DFT results

Within r2SCAN on HSE06 geometries, a Ta interstitial (Ta_{i}) in beta-silicon nitride [No. 176] (charge +3, spin 1, about S6 symmetry, nucleus: N with 3 Si at 1.72 to 1.75 Å, 3.25 Å from the atom with the most spin, mean of 6 alike) is found to have an e²Qq/h (¹⁴N) of -1.97 MHz and a net unpaired spin inside the atomic Voronoi polyhedron of 0.017 electrons.